Computed values

PtS2, sheet, +1% biaxial strain in its plane | GGA-PBEsol | ionisation energy: 6.34 eV
YSbGa4Al2N8 in I-4m2, #119 | revPBE | DOS within ~0.4 eV of EF: 0.127 states/eV per atom
Ni2AgSn in Fm-3m | r2SCAN meta-GGA | Fermi-level density of states: 0.528 states/eV per atom | avg. Fermi velocity vF: 6.665 10⁵ m/s
WMo3S6Se2 in Cm, at 1.5 GPa | HSE06@PBE | theoretical Eg (direct): 1.938 eV
Zr3CN2 in Immm, #71 | r2SCAN meta-GGA | volume: 12.4 Å^3/atom
Zr2HfCo6Si6 in C2/m, #12 | AM05 | theoretical bandgap: 0.00 eV
Al5NiCo4 in P4/m, #83 | GGA-PBE | ΔHf: -0.59 eV/atom
Sn4SiGe3 in Cm | optB88-vdW | volume: 30.1 Å^3/atom